DFT results

Crystal; Symmetry; Case; Theory; Remark; Result
Sr₂HfTiO₆; Amm2, #38; +3% biaxial strain in the (100) plane, other dimensions held; PBE; -; "average nearest-neighbor distance ⟨dNN⟩ 2.074 angstrom; shortest Sr–neighbor distance in the first coordination shell 2.589 angstrom; longest Sr–neighbour distance in the first coordination sphere 3.431 angstrom"
InAlN₂; P3m1, #156; -; LAK; -; atomic volume 13.3 A^3/atom
BaSrIn4P4; P-3m1; -; RPBE; doubtful: it includes the strain energy of another functional's geometry; ΔEf -0.64 eV/atom
In₅AgTe₃; P6̄2m, #189; -; PET-OMAD-S (machine-learned potential); without LO-TO splitting; highest-frequency Γ mode without LO–TO splitting 135 cm⁻¹